Calculated properties

* In6P3As2Sb (space group P1): PBE0 (remark: doubtful) computed largest spacing between adjacent energy levels near the Fermi level 0.952 eV, computed E_gap (HOMO-LUMO) 0.952 eV
* WC-type tantalum(III) nitride, (11-20) surface plane, 10.2 Å film: PBE (remark: doubtful: it includes the strain energy of another functional's geometry) surface energy 3.40 J/m^2